According to r²SCAN, HgSiSr (P63/mmc, hexagonal) has a minimum plasma energy ħω_p over all directions of 0.95 eV, an ω_p (maximum over directions) of 2.09 eV, an rms electron velocity at the Fermi level of 3.99 10⁵ m/s, a resistivity–mean free path product of 77.0 10⁻¹⁶ Ω m², a product of bulk resistivity and mean free path along the most favourable axis of 60.3 10⁻¹⁶ Ω m² and a ρλ along the worst axis of 173.0 10⁻¹⁶ Ω m².
At the PBEsol level, Lu2PbRh2 (Cmmm, orthorhombic) shows a minimum plasma energy ħω_p over all directions of 4.47 eV, an ω_p (maximum over directions) of 5.31 eV, an rms electron velocity at the Fermi level of 5.70 10⁵ m/s, a resistivity–mean free path product of 12.6 10⁻¹⁶ Ω m², a product of bulk resistivity and mean free path along the most favourable axis of 11.5 10⁻¹⁶ Ω m² and a ρλ along the worst axis of 13.8 10⁻¹⁶ Ω m².
According to r2SCAN+rVV10, STi (P63/mmc, hexagonal) has a minimum plasma energy ħω_p over all directions of 3.34 eV, an ω_p (maximum over directions) of 3.40 eV, an rms electron velocity at the Fermi level of 2.89 10⁵ m/s, a resistivity–mean free path product of 15.0 10⁻¹⁶ Ω m², a product of bulk resistivity and mean free path along the most favourable axis of 14.8 10⁻¹⁶ Ω m² and a ρλ along the worst axis of 15.0 10⁻¹⁶ Ω m².
According to r²SCAN, PtTe (R-3m, rhombohedral) has a minimum plasma energy ħω_p over all directions of 3.11 eV, an ω_p (maximum over directions) of 5.32 eV, an rms electron velocity at the Fermi level of 6.39 10⁵ m/s, a resistivity–mean free path product of 14.7 10⁻¹⁶ Ω m², a product of bulk resistivity and mean free path along the most favourable axis of 11.7 10⁻¹⁶ Ω m² and a ρλ along the worst axis of 30.9 10⁻¹⁶ Ω m².
At the r²SCAN level, CaCdPd (Pnma, orthorhombic) shows a minimum plasma energy ħω_p over all directions of 4.52 eV, an ω_p (maximum over directions) of 4.90 eV, an rms electron velocity at the Fermi level of 6.80 10⁵ m/s, a resistivity–mean free path product of 16.0 10⁻¹⁶ Ω m², a product of bulk resistivity and mean free path along the most favourable axis of 15.1 10⁻¹⁶ Ω m² and a ρλ along the worst axis of 17.3 10⁻¹⁶ Ω m².
According to PBEsol, CCd2Th3 (P4132, cubic) has a minimum plasma energy ħω_p over all directions of 1.60 eV, an ω_p (maximum over directions) of 1.60 eV, an rms electron velocity at the Fermi level of 1.81 10⁵ m/s, a resistivity–mean free path product of 38.2 10⁻¹⁶ Ω m², a product of bulk resistivity and mean free path along the most favourable axis of 38.2 10⁻¹⁶ Ω m² and a ρλ along the worst axis of 38.2 10⁻¹⁶ Ω m².
At the PBE level, YPt2Si (Pnma) shows a minimum plasma energy ħω_p over all directions of 2.25 eV, an ω_p (maximum over directions) of 3.09 eV, an rms electron velocity at the Fermi level of 3.59 10⁵ m/s, a resistivity–mean free path product of 23.9 10⁻¹⁶ Ω m², a product of bulk resistivity and mean free path along the most favourable axis of 20.4 10⁻¹⁶ Ω m² and a ρλ along the worst axis of 36.7 10⁻¹⁶ Ω m².
At the r2SCAN+rVV10 level, NaBiNb2S4 (R-3m) shows a minimum plasma energy ħω_p over all directions of 0.83 eV, an ω_p (maximum over directions) of 4.73 eV, an rms electron velocity at the Fermi level of 11.30 10⁵ m/s, a resistivity–mean free path product of 40.9 10⁻¹⁶ Ω m², a product of bulk resistivity and mean free path along the most favourable axis of 28.8 10⁻¹⁶ Ω m² and a ρλ along the worst axis of 250.0 10⁻¹⁶ Ω m².